Computed values

gaseous GeMe3(NEtMe) | PBE0-D3(BJ) | dipole moment: 0.50 D | HOMO level: -5.77 eV | calculated ΔE_HOMO-LUMO: 5.51 eV | ZPVE: 578.4 kJ mol⁻¹ | molar entropy under standard conditions of pressure, 298 K: 477 J/(mol K) | harmonic wavenumber of the most intense infrared absorption: 835 cm⁻¹
isolated K⁰–Xe⁰ atom pair, lowest-lying state found, taken as positive with the positive pole at Xe | scalar-relativistic r²SCAN | dipole moment function μ(R) at R = 2 Å: -0.06 D | dipole moment function μ(R) at R = 2.2 Å: 1.04 D | dipole moment function μ(R) at R = 2.4 Å: 1.87 D | dipole moment function μ(R) at R = 2.6 Å: 2.39 D | dipole moment function μ(R) at R = 2.8 Å: 2.63 D | dipole moment function μ(R) at R = 3 Å: 2.67 D
isolated Ne⁰–Si⁰ atom pair, lowest-lying state found, taken as positive with the positive pole at Si | scalar-relativistic r²SCAN | dipole moment function μ(R) at R = 2.4 Å: -0.69 D | dipole moment function μ(R) at R = 2.6 Å: -0.45 D | dipole moment function μ(R) at R = 2.8 Å: -0.29 D
gaseous YCl2(NH2) | PBE0-D3(BJ) | dipole moment: 2.68 D | HOMO level: -7.72 eV | calculated ΔE_HOMO-LUMO: 5.51 eV | ZPVE: 68.9 kJ mol⁻¹ | molar entropy under standard conditions of pressure, 298 K: 353 J/(mol K) | harmonic wavenumber of the most intense infrared absorption: 546 cm⁻¹
gaseous TeH(NMe2), name: (dimethylamido)hydridotellurium | ωB97M-V without VV10//ωB97X-D3(BJ) | dipole moment: 0.91 D
gaseous Os3(CO)12, from the crystal with space group P21/c, 4 formula units per primitive cell | rev-vdW-DF2 | dipole moment: 0.03 D | lowest normal-mode frequency (harmonic): 26 cm⁻¹ | mean Os-C bond length: 1.939 Å | mean Os-Os bond length: 2.899 Å
gaseous SnF2 | PBE0-D3(BJ) | dipole moment: 3.70 D | HOMO level: -8.75 eV | calculated ΔE_HOMO-LUMO: 5.92 eV | ZPVE: 8.3 kJ mol⁻¹ | molar entropy under standard conditions of pressure, 298 K: 282 J/(mol K) | harmonic wavenumber of the most intense infrared absorption: 585 cm⁻¹
isolated Br⁰–Rb⁰ atom pair, lowest-lying state found, taken as positive with the positive pole at Rb | scalar-relativistic r²SCAN | dipole moment function μ(R) at R = 0.3 Å: -0.23 D | dipole moment function μ(R) at R = 0.35 Å: -1.62 D | dipole moment function μ(R) at R = 0.4 Å: 0.64 D | dipole moment function μ(R) at R = 0.45 Å: 0.81 D | dipole moment function μ(R) at R = 0.5 Å: 0.69 D | dipole moment function μ(R) at R = 0.6 Å: 1.07 D
gaseous NiHCl | ωB97X-D3(BJ) | dipole moment: 2.62 D
gaseous LaCl2(OSiMe3) | PBE0-D3(BJ) | dipole moment: 4.38 D | HOMO level: -8.17 eV | calculated ΔE_HOMO-LUMO: 6.12 eV | ZPVE: 305.1 kJ mol⁻¹ | molar entropy under standard conditions of pressure, 298 K: 518 J/(mol K) | harmonic wavenumber of the most intense infrared absorption: 928 cm⁻¹
gaseous MgCl(NH2) | PBE0-D3(BJ) | dipole moment: 2.17 D | HOMO level: -6.71 eV | calculated ΔE_HOMO-LUMO: 5.36 eV | ZPVE: 66.0 kJ mol⁻¹ | molar entropy under standard conditions of pressure, 298 K: 289 J/(mol K) | harmonic wavenumber of the most intense infrared absorption: 760 cm⁻¹
gaseous H2O | ωB97X-D3(BJ) | dipole moment: 2.05 D
gaseous AlC9H19O2, the monomer of Al2(C5H9O2)2(Et)4 (C5H9O2 has SMILES [O-]CC1CCCO1), from the crystal with space group P21/c, 4 formula units per primitive cell | rev-vdW-DF2 | dipole moment: 5.52 D
gaseous SiCl3(NH2) | PBE0-D3(BJ) | dipole moment: 2.35 D | HOMO level: -8.40 eV | calculated ΔE_HOMO-LUMO: 7.85 eV | ZPVE: 83.2 kJ mol⁻¹ | molar entropy under standard conditions of pressure, 298 K: 359 J/(mol K) | harmonic wavenumber of the most intense infrared absorption: 592 cm⁻¹
gaseous Mo(iPrCp)2H, name: hydridobis(isopropylcyclopentadienyl)molybdenum | ωB97M-V without VV10//ωB97X-D3(BJ) | dipole moment: 0.63 D
gaseous Ir(acac)(CO), name: (acetylacetonato)(carbonyl)iridium | ωB97M-V without VV10//ωB97X-D3(BJ) | dipole moment: 4.43 D
isolated Sc⁰–Cr⁰ atom pair, lowest-lying state found, taken as positive with the positive pole at Cr | scalar-relativistic r²SCAN | dipole moment function μ(R) at R = 0.5 Å: 1.93 D | dipole moment function μ(R) at R = 0.6 Å: -2.96 D | dipole moment function μ(R) at R = 0.7 Å: -3.10 D | dipole moment function μ(R) at R = 0.8 Å: -0.70 D | dipole moment function μ(R) at R = 0.9 Å: 0.79 D | dipole moment function μ(R) at R = 1 Å: 0.84 D
an isolated pair of neutral Kr and Xe atoms, lowest electronic state found, positive if the Xe end is positive | scalar-relativistic r²SCAN | dipole moment function μ(R) at R = 0.3 Å: -1.98 D | dipole moment function μ(R) at R = 0.35 Å: -2.78 D | dipole moment function μ(R) at R = 0.4 Å: -1.45 D | dipole moment function μ(R) at R = 0.45 Å: 0.35 D | dipole moment function μ(R) at R = 0.5 Å: -0.27 D | dipole moment function μ(R) at R = 0.6 Å: -1.23 D
gaseous MoCp(OMe)2, name: (cyclopentadienyl)dimethoxomolybdenum | ωB97M-V without VV10//ωB97X-D3(BJ) | dipole moment: 1.90 D
gaseous Co2(C8H12O)(CO)6 (C8H12O has SMILES C#CC1(O)CCCCC1), from the crystal with space group P-1, 4 formula units per primitive cell | rev-vdW-DF2 | dipole moment: 3.12 D | mean Co-C bond length: 1.855 Å | mean bridged Co-Co distance: 2.463 Å
gaseous PbH4 | PBE0-D3(BJ) | dipole moment: 0.01 D | HOMO level: -8.91 eV | calculated ΔE_HOMO-LUMO: 8.10 eV | ZPVE: 64.3 kJ mol⁻¹ | molar entropy under standard conditions of pressure, 298 K: 238 J/(mol K) | harmonic wavenumber of the most intense infrared absorption: 1884 cm⁻¹
isolated Nb⁰–Ag⁰ atom pair, lowest-lying state found, taken as positive with the positive pole at Ag | scalar-relativistic r²SCAN | dipole moment function μ(R) at R = 2.2 Å: -1.50 D | dipole moment function μ(R) at R = 2.4 Å: -1.53 D
gaseous Hf(CH3O)3Cp | ωB97X-D3(BJ) | dipole moment: 1.52 D
gaseous thd, name: the neutral radical of the 2,2,6,6-tetramethyl-3,5-heptanedionato ligand | ωB97M-V without VV10//ωB97X-D3(BJ) | dipole moment: 2.76 D
gaseous Ta(NtBu)(NMe2)3 | PBE0-D3(BJ) | dipole moment: 1.49 D | HOMO level: -5.67 eV | calculated ΔE_HOMO-LUMO: 5.37 eV | ZPVE: 975.5 kJ mol⁻¹ | molar entropy under standard conditions of pressure, 298 K: 642 J/(mol K) | harmonic wavenumber of the most intense infrared absorption: 2973 cm⁻¹
gaseous Ta(NtBu)(NEt2)3 | PBE0-D3(BJ) | dipole moment: 1.63 D | HOMO level: -5.66 eV | calculated ΔE_HOMO-LUMO: 5.39 eV | ZPVE: 1424.6 kJ mol⁻¹ | molar entropy under standard conditions of pressure, 298 K: 795 J/(mol K) | harmonic wavenumber of the most intense infrared absorption: 1344 cm⁻¹
gaseous Zn(NHtBu), name: (tert-butylamido)zinc | ωB97M-V without VV10//ωB97X-D3(BJ) | dipole moment: 0.51 D
gaseous ZnCl(iPr-amd), iPr-amd: N,N'-diisopropylacetamidinato | PBE0-D3(BJ) | dipole moment: 5.52 D | HOMO level: -6.18 eV | calculated ΔE_HOMO-LUMO: 5.71 eV | ZPVE: 644.0 kJ mol⁻¹ | molar entropy under standard conditions of pressure, 298 K: 539 J/(mol K) | harmonic wavenumber of the most intense infrared absorption: 1567 cm⁻¹
gaseous TaCl2Br, name: bromodichlorotantalum | ωB97M-V without VV10//ωB97X-D3(BJ) (remark: a ground state's spin is unsure) | dipole moment: 0.96 D
gaseous RuH(O)3(BH2O) | ωB97X-D3(BJ) (remark: a species has a lower, rearranged form) | dipole moment: 1.22 D
isolated Al⁰–Ir⁰ atom pair, lowest-lying state found, taken as positive with the positive pole at Ir | scalar-relativistic r²SCAN | dipole moment function μ(R) at R = 1.2 Å: 0.91 D | dipole moment function μ(R) at R = 1.3 Å: 0.38 D | dipole moment function μ(R) at R = 1.4 Å: -0.28 D | dipole moment function μ(R) at R = 1.5 Å: -0.89 D | dipole moment function μ(R) at R = 1.6 Å: -0.68 D | dipole moment function μ(R) at R = 1.8 Å: -0.50 D
gaseous CH2=CHCN, name: acrylonitrile | ωB97M-V without VV10//ωB97X-D3(BJ) | dipole moment: 4.04 D | mean electronic polarisability at zero frequency: 6.29 Å^3